Simulation summary

Task: estimate the WC result for NiAs-type vanadium phosphide(10-10) surface in P6_3/mmc, #194 (5.3 Å film).
Answer: DOS within ~0.2 eV of EF 0.964 states/eV per atom

Task: estimate the PET-OMat-S (machine-learned potential) result for ordered Ga0.8Al0.2As in R3m, #160.
Answer: V/N 24 Å^3/atom

Task: estimate the GGA-PBE result for PPbSY in P4/mmm, #123.
Answer: V/N 25 Å^3/atom

Task: estimate the PET-OMat-S (machine-learned potential) result for AsFe2S2Sb in P2_1, #4.
Answer: V/N 16 Å^3/atom